DFT results

According to r2SCANh, monoclinic CuMg₂InSe₄ (#8) has a heat of formation of -1.03 eV/atom.
At the r2SCAN+rVV10 level, rock-salt BaS (Fm-3m) shows a G of 27 GPa and a modulus of elasticity in tension of 67 GPa.